Calculated properties

DFT (r2SCAN) predicts that Zn₃N₂ in Ia3̄, #206 has a number of electrons in occupied 3d states per Zn atom of 10, a normalized first moment of the occupied Zn 3d projected density of states about the VBM of -6.35 eV, a number of electrons in occupied 2p states per N atom of 4.9 and a normalized first moment of the occupied N 2p projected density of states about the VBM of -3.28 eV. DFT (r2SCAN) predicts that Ti₅MoMn₆ in Immm, #71 has a number of electrons in occupied 3d states per Ti atom of 2.9, a DOS-weighted average of E − E_F over occupied Ti 3d states of -1.80 eV, a number of electrons in occupied 4d states per Mo atom of 5.3, a DOS-weighted average of E − E_F over occupied Mo 4d states of -2.93 eV, a number of electrons in occupied 3d states per Mn atom of 5.9 and a DOS-weighted average of E − E_F over occupied Mn 3d states of -1.78 eV. DFT (r2SCAN) gives ZnSb₂O₆ in P4₂/mnm, #136 a number of electrons in occupied 3d states per Zn atom of 9.9, a normalized first moment of the occupied Zn 3d projected density of states about the VBM of -3.72 eV, a number of electrons in occupied 5s states per Sb atom of 0.7, a normalized first moment of the occupied Sb 5s projected density of states about the VBM of -8.50 eV, a number of electrons in occupied 5p states per Sb atom of 1.1 and a normalized first moment of the occupied Sb 5p projected density of states about the VBM of -4.98 eV. DFT (r2SCAN) predicts that La2NbN3 in C2/c has a number of electrons in occupied 5d states per La atom of 1.5, a DOS-weighted average of E − E_F over occupied La 5d states of -3.23 eV, a number of electrons in occupied 4f states per La atom of 0.2, a DOS-weighted average of E − E_F over occupied La 4f states of -2.73 eV, a number of electrons in occupied 4d states per Nb atom of 3.2 and a DOS-weighted average of E − E_F over occupied Nb 4d states of -3.90 eV. DFT (r2SCAN) gives ZrPt6Zn in P4/mmm a number of electrons in occupied 4d states per Zr atom of 2.9, a DOS-weighted average of E − E_F over occupied Zr 4d states of -3.63 eV, a number of electrons in occupied 5d states per Pt atom of 9.0, a DOS-weighted average of E − E_F over occupied Pt 5d states of -3.43 eV, a number of electrons in occupied 3d states per Zn atom of 10 and a DOS-weighted average of E − E_F over occupied Zn 3d states of -7.10 eV. r2SCAN+rVV10 gives Eu₃TaAs₃O in Pnma, #62 a number of electrons in occupied 5d states per Eu atom of 1.4, a DOS-weighted average of E − E_F over occupied Eu 5d states of -3.94 eV, a number of electrons in occupied 4f states per Eu atom of 6.8, a DOS-weighted average of E − E_F over occupied Eu 4f states of -0.33 eV, a number of electrons in occupied 5d states per Ta atom of 3.5 and a DOS-weighted average of E − E_F over occupied Ta 5d states of -3.83 eV. DFT (r2SCAN) gives Ba₄ScWReO₁₂ in R3m, #160 a number of electrons in occupied 5p states per Ba atom of 5.9, a normalized first moment of the occupied Ba 5p projected density of states about the VBM of -10.46 eV, a number of electrons in occupied 3d states per Sc atom of 1.3, a normalized first moment of the occupied Sc 3d projected density of states about the VBM of -2.32 eV, a number of electrons in occupied 5d states per W atom of 3.1 and a normalized first moment of the occupied W 5d projected density of states about the VBM of -3.82 eV. DFT (r2SCAN) gives Tb₂OS₂ in P2₁/c, #14 a number of electrons in occupied 5d states per Tb atom of 1.6, a normalized first moment of the occupied Tb 5d projected density of states about the VBM of -3.16 eV, a number of electrons in occupied 2p states per O atom of 4.9, a normalized first moment of the occupied O 2p projected density of states about the VBM of -3.07 eV, a number of electrons in occupied 3p states per S atom of 4.8 and a normalized first moment of the occupied S 3p projected density of states about the VBM of -1.75 eV. r2SCAN+rVV10 gives Cs₄Rb₃NaBr₈ in R3̄m, #166 a number of electrons in occupied 5p states per Cs atom of 6.0, a normalized first moment of the occupied Cs 5p projected density of states about the VBM of -6.37 eV, a number of electrons in occupied 4p states per Rb atom of 6.0, a normalized first moment of the occupied Rb 4p projected density of states about the VBM of -8.65 eV, a number of electrons in occupied 4p states per Br atom of 5.8 and a normalized first moment of the occupied Br 4p projected density of states about the VBM of -0.39 eV. r2SCAN+rVV10 predicts that TaNiS5 in Cmcm has a number of electrons in occupied 3d states per Ni atom of 8.5, a DOS-weighted average of E − E_F over occupied Ni 3d states of -2.64 eV, a number of electrons in occupied 5d states per Ta atom of 3.7, a number of electrons in occupied 3p states per S atom of 4.4 and a DOS-weighted average of E − E_F over occupied S 3p states of -3.13 eV. DFT (r2SCAN) predicts that LaPdGa2 in R-3m has a number of electrons in occupied 4s states per Ga atom of 1.1, a DOS-weighted average of E − E_F over occupied Ga 4s states of -6.16 eV, a number of electrons in occupied 4p states per Ga atom of 2.1 and a DOS-weighted average of E − E_F over occupied Ga 4p states of -2.39 eV. DFT (r2SCAN) gives Ba₅In₂Ga in Pbam, #55 a number of electrons in occupied 5p states per Ba atom of 6.0, a DOS-weighted average of E − E_F over occupied Ba 5p states of -14.24 eV, a number of electrons in occupied 5s states per In atom of 1.7, a DOS-weighted average of E − E_F over occupied In 5s states of -4.88 eV, a number of electrons in occupied 5p states per In atom of 3.0 and a DOS-weighted average of E − E_F over occupied In 5p states of -0.81 eV. r2SCAN+rVV10 gives Ag8AuTe6 in R-3 a number of electrons in occupied 4d states per Ag atom of 9.9, a DOS-weighted average of E − E_F over occupied Ag 4d states of -4.73 eV, a number of electrons in occupied 5d states per Au atom of 9.6, a DOS-weighted average of E − E_F over occupied Au 5d states of -4.65 eV, a number of electrons in occupied 5s states per Te atom of 1.9 and a DOS-weighted average of E − E_F over occupied Te 5s states of -11.37 eV. r2SCAN+rVV10 gives Na2CdSnS4 in I-4 a number of electrons in occupied 4d states per Cd atom of 10, a normalized first moment of the occupied Cd 4d projected density of states about the VBM of -7.28 eV, a number of electrons in occupied 5s states per Sn atom of 1.1, a normalized first moment of the occupied Sn 5s projected density of states about the VBM of -7.97 eV, a number of electrons in occupied 5p states per Sn atom of 2.0 and a number of electrons in occupied 3p states per S atom of 5.0. r2SCAN+rVV10 predicts that Sn6Te5S in C2/m has a number of electrons in occupied 5s states per Sn atom of 1.9, a DOS-weighted average of E − E_F over occupied Sn 5s states of -6.70 eV, a number of electrons in occupied 5p states per Sn atom of 1.9, a number of electrons in occupied 5s states per Te atom of 1.8, a DOS-weighted average of E − E_F over occupied Te 5s states of -11.90 eV and a number of electrons in occupied 5p states per Te atom of 4.3. DFT (r2SCAN) gives LaYCo₂Ge₂C in Cm, #8 a number of electrons in occupied 5d states per La atom of 2.3, a number of electrons in occupied 4f states per La atom of 0.2, a DOS-weighted average of E − E_F over occupied La 4f states of -2.13 eV, a number of electrons in occupied 4d states per Y atom of 2.0, a number of electrons in occupied 3d states per Co atom of 7.8 and a DOS-weighted average of E − E_F over occupied Co 3d states of -2.43 eV. DFT (r2SCAN) predicts that SrCoN₃ in C2/m, #12 has a number of electrons in occupied 3d states per Co atom of 7.3, a normalized first moment of the occupied Co 3d projected density of states about the VBM of -2.84 eV, a number of electrons in occupied 2p states per N atom of 3.6 and a normalized first moment of the occupied N 2p projected density of states about the VBM of -5.46 eV. DFT (r2SCAN) gives Hf4N5 in I4/m a number of electrons in occupied 5d states per Hf atom of 2.1, a DOS-weighted average of E − E_F over occupied Hf 5d states of -4.80 eV, a number of electrons in occupied 2p states per N atom of 4.1 and a DOS-weighted average of E − E_F over occupied N 2p states of -4.54 eV. r2SCAN+rVV10 gives C12H16F4O4 in P-1 a number of electrons in occupied 2p states per C atom of 2.6, a normalized first moment of the occupied C 2p projected density of states about the VBM of -4.42 eV, a number of electrons in occupied 1s states per H atom of 0.7, a normalized first moment of the occupied H 1s projected density of states about the VBM of -4.33 eV, a number of electrons in occupied 2p states per O atom of 4.4 and a normalized first moment of the occupied O 2p projected density of states about the VBM of -3.11 eV. DFT (r2SCAN) gives Ti₂NiIr₉ in P4/mmm, #123 a number of electrons in occupied 3d states per Ti atom of 2.8, a DOS-weighted average of E − E_F over occupied Ti 3d states of -2.74 eV, a number of electrons in occupied 3d states per Ni atom of 8.8, a DOS-weighted average of E − E_F over occupied Ni 3d states of -1.97 eV, a number of electrons in occupied 5d states per Ir atom of 7.9 and a DOS-weighted average of E − E_F over occupied Ir 5d states of -3.47 eV. DFT (r2SCAN) predicts that NASICON-type Li₃In₂(PO₄)₃ in R3̄, #148 has a number of electrons in occupied 2p states per O atom of 5.0 and a normalized first moment of the occupied O 2p projected density of states about the VBM of -2.52 eV. r2SCAN+rVV10 predicts that K₃CePu₂S₆ in C2/m, #12 has a number of electrons in occupied 5f states per Pu atom of 5.3, a normalized first moment of the occupied Pu 5f projected density of states about the VBM of -1.15 eV, a number of electrons in occupied 3p states per S atom of 4.8 and a normalized first moment of the occupied S 3p projected density of states about the VBM of -3.21 eV. DFT (r2SCAN) gives Pd₄Pt₂Sn in C2/m, #12 a number of electrons in occupied 5p states per Sn atom of 2.5 and a DOS-weighted average of E − E_F over occupied Sn 5p states of -4.37 eV. r2SCAN+rVV10 predicts that AuSe2Br in Cm has a number of electrons in occupied 5d states per Au atom of 9.3, a DOS-weighted average of E − E_F over occupied Au 5d states of -5.02 eV, a number of electrons in occupied 4p states per Se atom of 4.1, a DOS-weighted average of E − E_F over occupied Se 4p states of -4.20 eV, a number of electrons in occupied 4p states per Br atom of 5.4 and a DOS-weighted average of E − E_F over occupied Br 4p states of -2.16 eV.